monoclinic PuLi3Cl7 [Cm]
functional: r2SCAN+rVV10
local magnetic moment on Pu: 3.87 μ_B